Computed values

Within rev-vdW-DF2, the Mo_Re defect in ReNCl4 [No. 79] (substituted fraction x = 1/4) is found to have a ΔE_sub of -0.02 eV.
β-Sn3N4 [P63/m] was studied in DFT-r2SCAN, where its effective mass of electrons equals 0.11 m_0.
Within DFT-PBEsol, LuNbO4 [No. 141] is found to have an average volume per atom of 13.9 Å^3/atom.
Within DFT-PBEsol, the (11-20) surface plane of GeSi3C3Sn [No. 160] (5.0 Å thick) is found to have a γ_surf of 1.31 J m-2.
Within HSE06+D3(BJ), Ga substituting for Al (4-fold site) in Al2NP [R3m] (1 in 26) is found to have a theoretical largest energy gap near the Fermi level of 0.222 eV and a theoretical energy of the lowest unoccupied state relative to the highest occupied state of 0.222 eV.
An isolated sheet of AgSiF6 [No. 2] (2L) was studied in PBE+D3, where its work function φ equals 8.65 eV.
Within vdW-DF, the Ba_La defect in anti-ThCr2Si2-type La2BiO2 (substituted fraction x = 1/10) (remark: doubtful: it includes the strain energy of another functional's geometry) is found to have a ΔE_sub of 1.19 eV.
Within DFT-PBEsol, ordered Cd0.25Mg0.25Zn0.5Se0.5Te0.5 [No. 35] is found to have a hole conductivity effective mass (directional harmonic mean) of 0.215 m_0.
Within DFT-PBEsol, the (111) surface plane of L12-ordered Fe3Pt (8.5 Å thick) is found to have a magnetic moment of 2.14 Bohr magnetons per atom.
The Cu_i^{0} defect in ordered Rb0.75Na0.25MgF3 [No. 229] (40-atom simulation cell) was studied in DFT-PBEsol, where its total spin magnetic moment of the cell equals 1 μ_B and its largest on-site spin moment equals 0.237 μ_B.
The (010) surface plane of double perovskite LiLa2RuO6 (8.7 Å thick) was studied in DFT-PBE (remark: not the ground state), where its largest on-site spin moment equals 1.472 μ_B.
The (11-20) surface plane of ordered Hg0.5Zn0.5Se [No. 156] (8.5 Å thick) was studied in PBE+D3(BJ), where its theoretical Eg equals 1.19 eV.
Within DFT-PBEsol, Hf3MoW2N6 [No. 143] (remark: doubtful: it includes the strain energy of another functional's geometry) is found to have a HfWN2–HfMoN2 mixing energy (P-6 endmembers as reference) of 1.592 meV atom⁻¹.
Cl substituting for Te (site 2 of 3) in a sheet of Bi2Sb2Se3Te3 (1 in 6) was studied in DFT-PBEsol (remark: doubtful), where its total spin magnetic moment of the cell equals 0.314 μ_B and its largest on-site spin moment equals 0.025 μ_B.
Within revPBE, the (100) surface plane of Ge2Si [No. 119] (H-passivated thin film, t = 8.0 Å) is found to have a theoretical Eg (direct) of 1.289 eV.
Within DFT-PBEsol, AlIn2Ga9N12 [No. 8] is found to have a mean separation ⟨d⟩ between indium and its 4 closest neighbors of 2.112 Å and a mean separation ⟨d⟩ between aluminum and its 4 closest neighbors of 1.886 Å.
The (100) surface plane of TaWO4 [No. 65] (7.0 Å thick) was studied in DFT-PBE, where its DOS near EF (about ±0.2 eV) equals 0.690 states/eV per atom.
The (101) surface plane of KNi2Se2 [No. 139] (11.1 Å thick) was studied in DFT-PBEsol, where its DOS near EF (about ±0.2 eV) equals 1.069 states/eV per atom.
Sb substituting for Pb in cotunnite (PbCl2) [Pnma] (25% Sb) was studied in RPBE, where its theoretical largest energy gap near the Fermi level equals 1.909 eV and its theoretical energy of the lowest unoccupied state relative to the highest occupied state equals 0.000 eV. Experimentally, undoped PbCl2 (orthorhombic, Pnma) has a band gap of 4.88 eV (298 K).
Within DFT-PBEsol, the Zn_Te^{0} defect (4-fold site) in Hg2ZnTe3 [No. 5] ((100) biaxial strain ε = -2% (indexed on the ordered crystal's axes), 24 atoms per cell) is found to have a mean outward NN displacement Δr around the defect of -0.076 Å and a maximum host-atom displacement of 0.236 Å.
Within DFT-r2SCAN, the Ti_Sb^{0} defect in ordered Zr0.5Ti0.5AlSb [No. 22] (36-atom supercell, referenced to the pure elements) (remark: doubtful: it includes the strain energy of another functional's geometry) is found to have a ΔEf of 0.51 eV.
YNiPt4 [No. 65] was studied in DFT-PBEsol, where its DOS near EF (about ±0.4 eV) equals 0.805 states/eV per atom and its YNi5–YPt5 mixing energy (P6/mmm endmembers as reference) equals -58.49 meV atom⁻¹.
The (110) surface plane of rock-salt PbSe [No. 225] (8.8 Å thick) was studied in DFT-HSE06, where its E_vac − E_CBM equals 3.35 eV. Experimentally, PbSe (Fm-3m) has an electron affinity of 4.2 eV.
Within DFT-PBEsol, the C_N defect (site 2 of 3) in YSc4N5 [No. 166] (substituted fraction x = 1/15) (remark: doubtful) is found to have a total spin magnetic moment of the cell of 0.125 μ_B and a largest on-site spin moment of 0.027 μ_B.
Within PET-OMat-S (machine-learned potential), the (111) surface of Au3Cu [Pm-3m] (4.6 Å film) is found to have a γ_surf of 0.76 J m-2.
Within DFT-PBE, the (010) surface plane of RhCoAs [No. 62] (3.8 Å thick) is found to have a work function φ of 4.68 eV.
An isolated sheet of brucite-type H2CoO2 (1 monolayer) was studied in DFT-HSE06, where its magnetic moment equals 0.60 Bohr magnetons per atom.
A neutral O vacancy (next to 1 Nb and 1 Ti) in Ba2TiNbO6 [P4/mmm] (30-atom cell) was studied in DFT-PBEsol, where its mean outward NN displacement Δr around the defect equals 0.053 Å and its maximum host-atom displacement equals 0.065 Å.
Within DFT-PBEsol, the Va_Zr^{0} defect in ordered Hf0.25Ti0.25Zr0.5O2 [No. 121] (24-atom supercell, referenced to the pure elements) is found to have a ΔEf of 16.58 eV.
The Mg_Ga defect in cubic GaP (25% Mg-doped) was studied in PBE+D3(BJ) (remark: doubtful), where its total spin magnetic moment of the cell equals 0.312 μ_B and its largest on-site spin moment equals 0.041 μ_B.
Cl substituting for S (next to 3 Mo) in WMoS2Se2 [P3m1] (under -1.5% of biaxial strain in the (0001) plane, 1 in 8) was studied in DFT-PBEsol (remark: doubtful), where its total spin magnetic moment of the cell equals 0.001 μ_B and its largest on-site spin moment equals 0.000 μ_B.
Within DFT (LDA), a neutral Ge vacancy in MgGeTi2O6 [R3] (40-atom cell) is found to have a theoretical largest energy gap near the Fermi level of 1.361 eV and a theoretical energy of the lowest unoccupied state relative to the highest occupied state of 1.145 eV.